DFT results

compound	case	functional	remark	(−1/−2) double acceptor level below the conduction band [eV]	(−1/−2) double acceptor level above the valence band [eV]
interstitial O in amorphous InGaZnO4 of low density (5.24 g/cm³)	at a site where it rests at charge 0 as a peroxide ion, with O bonded to Ga at 1.89 Å, Zn at 2.11 Å, and O bonded to Ga at 1.93 Å, Zn at 2.18 Å	HSE06	a learned potential made the glass; not checked against measurements, and a related check on crystals missed; a single hole may be bound too weakly; one site in one model; includes a lasting rearrangement of the glass; a lower form of another sort isn't counted	1.99	0.50